Calculated properties

Calculations on LaHfO2(AsO4) (#15) with r2SCAN+rVV10 yield a net magnetic moment μ of 0.00 μB per atom.
With DFT-r2SCAN, we obtain for LuCo (#194) a D_calc of 10.02 g/cm³, a cohesive energy of the solid of 4.65 eV per atom and a Fermi-level density of states of 0.624 per eV per atom.
With r2SCAN+U, we obtain for CuCo2FeO5 (#11) a calculated direct gap Eg^dir of 0.82 eV.
Calculations on WSiB (#186) with DFT-r2SCAN yield a net magnetic moment μ of 0.00 μB per atom.